{"formula": "tetragonal K₃Zn₂MnF₉", "sg": "P4/mmm", "xc": "r²SCAN+U", "shortest Zn–F distance [Å]": 1.99, "shortest Mn–F distance [Å]": 2.05, "shortest K–F distance [Å]": 2.86}
{"formula": "trigonal Cs₃SrCd₂F₉", "sg": "P3̄m1", "xc": "DFT (r2SCAN)", "shortest Cd–F distance [Å]": 2.22, "shortest Sr–F distance [Å]": 2.38, "shortest Cs–F distance [Å]": 3.19}
{"formula": "TmIr3B2", "sg": "P6/mmm", "xc": "DFT (r2SCAN)", "shortest Ir–B distance [Å]": 2.21, "NN Tm–Tm separation [Å]": 3.11}
{"formula": "tetragonal Na₂PbF₆", "sg": "P4₂/mnm", "xc": "DFT (r2SCAN)", "shortest Pb–F distance [Å]": 2.08, "shortest Na–F distance [Å]": 2.25}
{"formula": "K6AlTe4Cl", "sg": "P63mc", "xc": "r²SCAN+rVV10", "shortest Al–Te distance [Å]": 2.63, "shortest K–Cl distance [Å]": 3.09, "shortest K–Te distance [Å]": 3.48}
{"formula": "rhombohedral Rb₂Ba(SeO₃)₂", "sg": "R3̄m", "xc": "r²SCAN+rVV10", "shortest Se–O distance [Å]": 1.70, "shortest Ba–O distance [Å]": 2.59, "shortest Rb–O distance [Å]": 3.11}
{"formula": "Lu4Zn5Ge6", "sg": "Cmc21", "xc": "DFT (r2SCAN)", "shortest Zn–Ge distance [Å]": 2.47, "NN Ge–Ge separation [Å]": 2.49, "shortest Lu–Ge distance [Å]": 2.83}
{"formula": "hexagonal SrRh₆Sn₃Sb", "sg": "P6̄m2", "xc": "DFT (r2SCAN)", "shortest Rh–Sb distance [Å]": 2.61, "shortest Rh–Sn distance [Å]": 2.64, "shortest Sr–Sn distance [Å]": 3.29}
{"formula": "La6Pt3C", "sg": "P21/c", "xc": "DFT (r2SCAN)", "shortest La–C distance [Å]": 2.59, "shortest La–Pt distance [Å]": 2.89}
{"formula": "monoclinic Na₃AcSb₂Se₆", "sg": "C2/m", "xc": "r²SCAN+rVV10", "shortest Sb–Se distance [Å]": 2.89, "shortest Na–Se distance [Å]": 2.92, "shortest Ac–Se distance [Å]": 3.08}
{"formula": "rhombohedral ScNb₂Fe₉", "sg": "R3̄m", "xc": "DFT (r2SCAN)", "NN Fe–Fe separation [Å]": 2.40, "shortest Nb–Fe distance [Å]": 2.80, "shortest Sc–Fe distance [Å]": 2.82}
{"formula": "tetragonal Mg₂NiIn₈", "sg": "P4/mmm", "xc": "DFT (r2SCAN)", "shortest Ni–In distance [Å]": 2.70, "NN In–In separation [Å]": 3.01, "shortest Mg–In distance [Å]": 3.18}